Calculated properties

CaIn3Ge4 in P3m1
functional: r²SCAN
energy of formation: -0.19 eV per atom